Computed values

formula, space group, system, method, result, experiment
WRu₂B₅, #187, -, B3LYP, density 9.56 g/cm³, -
EuHfZr₂N₄, #160, -, r2SCAN meta-GGA, density 9.19 g/cm³; energy above competing phases 6 meV/atom; cohesive energy 6.73 eV/atom; states at Fermi level 0.29 per eV per atom, -
LuCo₃B₂, #191, -, GGA-PBEsol, density 10.05 g/cm³; states at Fermi level 0.47 per eV per atom, -
Li₂Th₅As₂O₈, #139, -, r2SCAN meta-GGA, density 8.83 g/cm³; energy above competing phases 1 meV/atom; cohesive energy 6.94 eV/atom, -
KBiF6, Ia-3, -, r²SCAN+rVV10, density 4.58 g/cm³; energy above competing phases 13 meV/atom; cohesive energy 3.51 eV/atom, -
MgAl2, I4/mmm, -, r2SCAN meta-GGA, density 2.42 g/cm³; cohesive energy 2.94 eV/atom; states at Fermi level 0.392 per eV per atom, -
LuIn₁₁P₁₂S₄₈, #3, NM calculation, r²SCAN+rVV10, density 3.20 g/cm³; cohesive energy 3.64 eV/atom, -
pyrite-type CoPS, -, -, r2SCAN meta-GGA, density 5.13 g/cm³; energy above competing phases 16 meV/atom; cohesive energy 4.28 eV/atom, "CoPS (pyrite-type derivative): density = 5.08 g/cm³ (298 K, tetragonal, X-ray density)"
Cr2CN, P-6m2, -, GGA-PBEsol, density 6.84 g/cm³; states at Fermi level 0.58 per eV per atom, -
Pt₂Sc₂O₇, #227, -, r2SCAN meta-GGA, density 8.20 g/cm³; energy above competing phases -57 meV/atom; cohesive energy 5.72 eV/atom, -
Tl₂SnSb₂Se₆, #147, -, r²SCAN+rVV10, density 6.31 g/cm³; energy above competing phases 20 meV/atom; cohesive energy 3.11 eV/atom, -
Os₂PtBe, #216, -, r2SCAN meta-GGA, density 17.94 g/cm³; energy above competing phases 769 meV/atom; cohesive energy 6.04 eV/atom; states at Fermi level 0.50 per eV per atom, -